Simulation summary

## hydroxylated α-Al2O3(0001) with a bridging OH density of 15.3 nm⁻², band of the Mo-F stretch of F bonded to Mo (the higher in wavenumber of 2 such; one mode per cell) at the reacting site after the step O-H* + MoF6 → O-MoF5* + HF, 1.4 nm² cell
GGA-PBEsol results
remark: not checked against measurements; the product may have lower forms
infrared intensity (per cell, field normal to the surface): 74 km/mol

## Nb at the coincidence interface of Cu(111) with N-terminated WC-type TaN(0001), one solute atom per 0.66 nm², matched at 4:3 surface cells, rotated by 30°, TaN strained by -0.6% and -0.6%
RPBE results
remark: the same calculation in r2SCAN missed its lab check; an idealized interface, with no sites tried inside the TaN; may depend strongly on the coverage; the two sides sheared, so it depends on the coverage; the fracture surfaces are metastable
Rice-Wang change in the work of separation per solute atom (negative if embrittling) (solute on the TaN fracture surface): -0.20 eV

## O-site C with added H close to the a-Al2O3/a-InGaZn4O7 interface, 6.6 Å into the amorphous InGaZn4O7 from interface 1
r²SCAN results
remark: one site in one model; one charge is only metastable; the glass itself may hold the carrier; the passivant doesn't stay bonded at the defect; includes a wider rearrangement of the stack; the same calculation in HSE06 missed its lab check
transition level above valence band of amorphous InGaZn4O7 (+3/+2): 2.18 eV
transition level above valence band of amorphous InGaZn4O7 (+3/-1): 1.45 eV
transition level above valence band of amorphous InGaZn4O7 (+2/+1): 1.34 eV
transition level above valence band of amorphous InGaZn4O7 (+1/0): 1.40 eV

## monoclinic ZrO2 [P21/c], Ga on Zr's site next to Ta on Zr's site, charge +1, spin 1/2, about C1 symmetry, nucleus: O with 3 Zr at 2.04 to 2.18 Å, 2.93 Å from the atom with the most spin
DD-PBE0 on HSE06 geometries results
remark: a lower, rearranged state exists
isotropic ¹⁷O hyperfine coupling a: -3.61 MHz
axial ¹⁷O hyperfine coupling b (A∥ = a + 2b): -4.62 MHz
quadrupole coupling eQVzz/h of ¹⁷O: -0.96 MHz
net spin on the atom (in its Voronoi cell): 0.025 electrons

## OH-terminated a-InGaZnO4 with 6.9 HCl/nm² adsorbed (rearranged structure), removal of one surface atom as InCl3(g), 1.16 nm² cell
HSE06//r²SCAN+rVV10 results
remark: not checked against measurements; a rebuilt layer, which a real surface needn't reach; an upper bound; one patch of a glass that a learned potential made
removal energy (at the easiest site found, with any ligands taken from the surface): 2.53 eV

## the reaction Ir(CH2CHCH2)3* → Ir(CH2CHCH2)2(CH2CCH2)* + H* on Ir(111) precovered with 5.0 O per nm², 1.61 nm² cell
optB88-vdW//rev-vdW-DF2 results
remark: the same calculation in rev-vdW-DF2 missed its lab check on clean surfaces' barriers
activation barrier from the adsorbed reactant: 0.47 eV
energy of the transition state less that on the clean surface, both relative to the gas: 0.04 eV

## bare molybdenum (110) substrate, band of the up-and-down vibration of H bonded to three Mo (mixed with the in-plane vibration of H bonded to three Mo; one mode per cell) at the reacting site after the step AlHMe2 → AlMe2* + H*, 1.1 nm² cell
GGA-PBEsol results
remark: such values missed their lab check in r2SCAN+rVV10; the product may have lower forms
harmonic wavenumber: 1241 cm-1

## amorphous Ga-Zn-O with Ga:Zn = 2:1, O atom (bonded to 3 Ga; 3.86 Å from the defect) at interstitial H (charge -1; as a hydroxyl; nearest metals Ga at 2.4 Å, Zn at 2.5 Å, Zn at 2.7 Å, Ga at 3.2 Å and Ga at 3.2 Å)
r²SCAN results
remark: such values missed their lab check; a learned potential made the glass; metals trap two of the electrons
quadrupole coupling C_Q of ¹⁷O: 6.76 MHz
field-gradient asymmetry η: 0.31

## gas-phase ion-pair formation e⁻ + TiF4(NCMe) → TiF3(NCMe)⁺ + F⁻ + e⁻, NCMe: acetonitrile
CCSD(T)//ωB97X-D3(BJ) results
remark: not checked against measurements; some of this molecule's thresholds have a large triples correction
thermochemical threshold energy at 0 K: 8.96 eV

## antipolar orthorhombic (Pbca) HfO2 with Ca on 6.25% of the cation sites and Ta on 12.5% of the cation sites, stress-free, one quasi-random Hf26Ta4Ca2O64 cell
r²SCAN+rVV10 results
remark: not checked against measurements
shortest edge of the pseudocubic cell: 4.990 Å
middle edge of the pseudocubic cell: 5.053 Å
longest edge of the pseudocubic cell: 5.221 Å

## bare Ru(0001), N atom (bonded to 2 C and W, and to Ru of the surface) of intact adsorbed W(NtBu)2(NMe2)2, coverage 0.63 per nm²
PBEsol ΔSCF on r²SCAN+rVV10 geometries results
remark: its lab check passed, but had no case like this; partly dissociated, with a bond stretched by over 18%; at best metastable, as a reacted form is lower
core-level N 1s binding energy (from the Fermi level, calibrated to one measured line): 398.25 eV

## amorphous In-Ga-Zn oxide (In:Ga:Zn = 2:3:1), O atom (bonded to 2 In and 1 Ga at 1.84 to 2.15 Å), defect-free, quenched sample 7
LAK on r²SCAN geometries results
remark: such values missed their lab check; a learned potential made the glass
quadrupole coupling C_Q of ¹⁷O: 4.66 MHz

## 3C-silicon carbide [#216], Mo replacing Si, net spin 1 μB at charge +1 and 2 μB at charge 0
HISS results
remark: such values missed their lab check
emission width at 0 K (electron capture at charge +1): 0.42 eV
emission width at 0 K (hole capture at charge 0): 0.42 eV

## CuAl [C2/m], interstitial H next to a vacancy of Cu, vacancy on the 4i Cu site whose nearest neighbor is Al at 2.38 Å, cell with β = 125°
r²SCAN results
remark: not checked against measurements
formation energy relative to that of H's most stable site (extreme Cu-rich limit, where a native defect costs no energy): 0.32 eV
formation energy relative to that of H's most stable site (extreme Al-rich limit, where a native defect costs no energy): 0.07 eV
formation energy relative to that of H's most stable site (chemical potentials midway between their two extremes): 0.09 eV

## Zn2SnO4 [P4122], interstitial Cu
DD-RSH-CAM results
remark: a lower state may be missing; less sure for a partly filled d or f shell; the carriers may be the host's own; a charge may not be stable; the host's gap may be too wide; this method missed its lab check
transition level above valence band (+3/+2): 0.31 eV
transition level below conduction band (+3/+2): 4.47 eV

## boron nitride (BN) [#216], N vacancy complexed with S replacing N, in the lowest form on its migration path
GGA-PBEsol results
remark: the pair may not be bound; not checked against measurements
relaxation volume (charge +2, Fermi level at the valence band top): 8.4 Å³
relaxation volume (charge +2, Fermi level at the conduction band bottom): 9.2 Å³

## GaN (0001) terminated by OH on 75% of the top Ga sites and H2O on the other 25%, reaction O-H* + TiCl4 → O-TiCl3* + HCl (first ligand exchange), 1.05 nm² cell
ωB97M-V//r²SCAN+rVV10 results
remark: not checked against measurements; other bonds change too; the polar slab has an unscreened field
adsorption energy before reaction (negative if bound): -1.44 eV
reaction energy (from the separated reactants to the separated products): -1.15 eV
reaction energy (from the separated reactants to the adsorbed products, before desorption): -1.66 eV
desorption energy of the gaseous product: 0.51 eV

## HfO2 [Pca21], N on O's site next to interstitial H, charge +1, spin 1/2, on the O site with 3 Hf at a mean 2.10 Å, about C1 symmetry, nucleus: O with 3 Hf at 2.08 to 2.18 Å, 1 H at 2.31 Å and 1 N at 2.37 Å, 2.37 Å from the atom with the most spin
DD-PBE0 on HSE06 geometries results
remark: this charge is never the stable one; the electron may be partly the host's own
isotropic ¹⁷O hyperfine coupling a: -44.2 MHz
axial ¹⁷O hyperfine coupling b (A∥ = a + 2b): -36.6 MHz
quadrupole coupling eQVzz/h of ¹⁷O: -2.21 MHz
net spin on the atom (in its Voronoi cell): 0.220 electrons

## bilayer of GaSe-type Ga2SSe (S-Ga-Ga-Se from the bottom) on GaSe in AbbA CbbC stacking, sites lettered from the bottom, anions in capitals, strained to a common lattice
rev-vdW-DF2 results
remark: not checked against measurements
electrostatic potential step (vacuum above minus below): 238.7 mV
interlayer shear mode of rigid layers: 14.9 cm-1
interlayer breathing mode of rigid layers: 24.9 cm-1

## reaction Rh(cod)(Cp)* → Rh(Cp)* + cod* on Rh(111) precovered with 7.6 CO per nm², 1.57 nm² cell, cod: 1,5-cyclooctadiene
rev-vdW-DF2 results
remark: this method missed its lab check on clean surfaces' barriers; the barrier may be too high, as the path starts above the reactants' lowest state; DFT didn't follow the whole path
activation barrier from the adsorbed reactant: 2.29 eV

## a-InGaZnO (In:Ga:Zn = 4:1:1), In atom (bonded to 5 O and 1 H; to 6 O without the defect; 1.84 Å from the defect) at an O vacancy with one H 4.2 Å away (charge -1; as H on metal; the missing O was bonded to 1 In and 2 Ga; the metals nearest to the vacant site are Zn at 1.7 Å, In at 1.8 Å, In at 2.3 Å, In at 2.4 Å and Ga at 3.5 Å)
HSE06 on r²SCAN geometries results
remark: such values missed their lab check, which had only other elements; a learned potential made the glass; metals trap two of the electrons, and in HSE06 such forms are almost never as stable as charge +1
quadrupole coupling C_Q of ¹¹⁵In: -59 MHz

## Si• dangling bond, back-bonded to C, C and O, near the SiO2/3C-SiC(001) interface, 0.7 Å into the 3C-SiC from interface 1, total charge 0, reaction: Si• + H2 → Si-H + H
HISS results
remark: one path at one site in one model; the same calculation in HSE06 missed its lab check
forward barrier: 0.68 eV
reverse barrier: 0.11 eV
reaction energy (final less initial state): 0.57 eV

## Ni(CH2CHCH2)2_ad → Ni(CH2CHCH2)_ad + CH2CHCH2_ad on Ni-precovered NiSi2(111) (Si-term., 15.6 Ni_ad/nm²), 1.15 nm² cell
rev-vdW-DF2 results
remark: this method missed its lab check on clean surfaces' barriers; an adsorbed state may be short-lived; an earlier saddle may be higher
activation barrier from the adsorbed reactant: 0.01 eV

## amorphous In-Zn-O with In:Zn = 1:3, O atom (neighbours Zn at 1.88 Å (which has 4 O), Zn at 1.95 Å (4 O), Zn at 1.96 Å (4 O)), defect-free, quenched sample 5, 1 eV broadening, energy scale calibrated to ZnO's measured peak
r²SCAN with a full core hole results
remark: not checked against measurements; a learned potential made the glass
peak cross-section of the O K-edge absorption (1st of 3 peaks): 1.09 Mb
peak cross-section of the O K-edge absorption (2nd of 3 peaks): 0.49 Mb
peak cross-section of the O K-edge absorption (3rd of 3 peaks): 0.48 Mb

## B-Ta2O5 [C2/c], B on O's site, on the 8f site with 2 Ta neighbours at a mean 1.92 Å, in the growth that favours it most, with chemical potentials relative to the elements of -0.82 eV for B and -3.95 eV for O
r²SCAN with HSE06 band edges results
remark: not checked against measurements
formation energy with Fermi level at valence band top (charge -2): 12.71 eV
formation energy with Fermi level at valence band top (charge -3): 17.37 eV

## beta-gallium(III) oxide [#12], As replacing Ga, charge +1, spin 1/2, on the Ga site with 4 O at a mean 1.84 Å, about Cs symmetry, nucleus: As with 4 O at 1.77 to 1.92 Å, part of the defect and with the most spin
DD-PBE0 on HSE06 geometries results
remark: this charge is never the stable one; the isotropic part lacks core polarization
isotropic ⁷⁵As hyperfine coupling a: 4826 MHz
axial ⁷⁵As hyperfine coupling b (A∥ = a + 2b): 61.0 MHz

## gas-phase dissociative electron attachment e⁻ + Y(NH2)(NEtMe)2 → Y(NH2)(NEtMe)⁻ + NEtMe
r²SCAN-D4//ωB97X-D3(BJ) results
remark: not checked against measurements
thermochemical threshold energy at 0 K: 2.75 eV

## substrate-free Hf0.5Zr0.5O2 film 6 cation layers thick, cut parallel to the (101) plane of the tetragonal P42/nmc crystal, indexed on a 3.6 × 3.6 × 5.2 Å cell, Hf and Zr in alternate planes, bare, doped with 2 Dy for Hf and 1 O vacancy per 45 Å² cell, dopants in the middle layers
LDA on r²SCAN+rVV10 geometries results
remark: not checked against measurements; the doped film is only metastable; includes a rearrangement of a face
solution energy (taking up bixbyite Dy2O3 and giving off monoclinic HfO2): -0.263 eV per Dy
magnitude of the change on doping in the vacuum-level step: 0.42 eV

## gaseous Sc(OH)(OiPr)2, name: hydroxodiisopropoxoscandium
ωB97M-V//ωB97X-D3(BJ) results
O 2p share of the orbital emptied by vertical ionization: 70 %
C 2p share of the orbital emptied by vertical ionization: 14 %
H 1s share of the orbital emptied by vertical ionization: 11 %
root-mean-square radius of the orbital emptied by vertical ionization: 2.0 Å

## ordered GeSe0.25S0.75 [#2], C replacing Se, an ordered alloy
DD-RSH-CAM results
remark: this charge state isn't settled
distance from the C atom to its nearest neighbour, Ge (charge 0): 1.95 Å
displacement of the C atom from the lattice site (charge 0): 0.40 Å
distance from the C atom to its nearest neighbour, Ge (charge -2): 2.03 Å
displacement of the C atom from the lattice site (charge -2): 0.27 Å

## ordered Ga0.5Al0.5Sb [#115], W replacing Ga, an ordered alloy
r²SCAN+rVV10 with HSE06 band edges results
highest stable charge: 1 e
lowest stable charge: 0.00 e

## (101) surface of α-cristobalite SiO2 with 4.9 Q³ silanols/nm², band of the Si-O stretch of OH bonded to Si (one mode per cell) at the reacting site after the step O-HfCl3* + MeOH → O-HfCl2(OMe)* + HCl (earlier: HfCl4 binds at O-H and loses Cl as HCl), 1.6 nm² cell
rev-vdW-DF2 results
remark: the product may have lower forms
mean length of the stretching bonds: 1.628 Å